DFT results

MnRuGa3 (P-4c2, tetragonal); PBE; energy of formation: 0.0 eV/atom
CdZn3S4 (P3m1); PBEsol; energy of formation: -0.8 eV/atom
CdCuS2 (P3m1); PET-OMat-S (machine-learned potential); energy of formation: -0.3 eV/atom
6H-ZnS (P63mc), started as P63mc (form 2); PBEsol; energy of formation: -0.9 eV/atom; vs measured: ZnS (sphalerite, F-43m): formation enthalpy = -1.0674 eV/atom (298.15 K)
AgAlTe2 (R-3m, rhombohedral); SevenNet-l3i5 (machine-learned potential); energy of formation: -0.2 eV/atom
VNb2MoSi8 (P4/mmm, tetragonal); PET-OMat-S (machine-learned potential); energy of formation: -0.4 eV/atom
ordered GaTe0.5Se0.5 (P-6m2, hexagonal); LDA; energy of formation: -0.4 eV/atom
WSnS3Te (P3m1, trigonal); r2SCAN+D3(BJ); energy of formation: -0.3 eV/atom
Nb2WVO8 (C2/m, monoclinic); PBEsol (remark: not the ground state; doubtful: it includes the strain energy of another functional's geometry); energy of formation: -2.5 eV/atom
corundum-type In2O3 (R-3c, rhombohedral); r2SCAN (remark: doubtful: it includes the strain energy of another functional's geometry); energy of formation: -1.9 eV/atom; vs measured: formation enthalpy = -925.92 kJ/mol (α, 298 K)
ordered Ba0.5Sr0.5ZrO3 (Pmm2, orthorhombic); PBEsol; energy of formation: -3.4 eV/atom
ordered Sc0.75Ga0.25N (Pm-3m, cubic); MACE-MPA-0 (machine-learned potential); energy of formation: -1.4 eV/atom
chalcopyrite AgGaSe2 (I-42d, tetragonal); PBEsol+D3 (remark: doubtful: it includes the strain energy of another functional's geometry); energy of formation: -0.4 eV/atom; vs measured: formation enthalpy = -239.4 kJ/mol (298 K, EMF)
In2MoO6 (P-31m); PBEsol; energy of formation: -1.7 eV/atom
TaNbV (Imma, orthorhombic); WC (remark: doubtful: it includes the strain energy of another functional's geometry); energy of formation: 0.0 eV/atom
BaPbSn2O6 (P4/mmm, tetragonal); PBEsol (remark: doubtful: it includes the strain energy of another functional's geometry); energy of formation: -1.9 eV/atom
Ga3P2As (Cm); r2SCAN+D3(BJ) (remark: doubtful: it includes the strain energy of another functional's geometry); energy of formation: -0.5 eV/atom
ordered Cd0.5Hg0.5Se0.5Te0.5 (R3m, rhombohedral); PET-OMAD-S (machine-learned potential); energy of formation: -0.3 eV/atom
Ru2CoNiSi8 (R3m, rhombohedral); PBEsol; energy of formation: -0.4 eV/atom
cubic HfO2 (Fm-3m); MS2 (remark: doubtful: it includes the strain energy of another functional's geometry); energy of formation: -3.6 eV/atom; vs measured: HfO2 (phase not stated): formation enthalpy = -1147.7 kJ/mol
Sn2BiTaO6 (Pmm2); LAK (remark: doubtful: it includes the strain energy of another functional's geometry); energy of formation: -1.9 eV/atom
ScIn2GaO6 (P-6m2, hexagonal); r2SCAN; energy of formation: -2.4 eV/atom
Sc2V2PtCu (P4/mmm); vdW-DF-cx (remark: doubtful: it includes the strain energy of another functional's geometry); energy of formation: -0.1 eV/atom
TiVSi4 (P21/m); r2SCAN; energy of formation: -0.4 eV/atom
Gd2Co3Zn9 (Cmcm, orthorhombic); PBE+U; energy of formation: -0.2 eV/atom
NiPd (R-3m, rhombohedral); SevenNet-0 (machine-learned potential); energy of formation: 0.1 eV/atom
HgAl5 (P2/m, monoclinic); MACE-MPA-0 (machine-learned potential); energy of formation: 0.1 eV/atom
Ge2HfN4 (Cc); PBEsol (remark: doubtful); energy of formation: -0.6 eV/atom
La2Nb2O9 (C2/m); PBE; energy of formation: -2.7 eV/atom
TaTi3Si4 (Pmmm); PET-OMat-S (machine-learned potential); energy of formation: -0.5 eV/atom
La2ScGa9 (P-3m1, trigonal); PBEsol; energy of formation: -0.5 eV/atom
NbWMoSi6 (Fmm2, orthorhombic); PET-MAD-S 1.6 (machine-learned potential); energy of formation: -0.4 eV/atom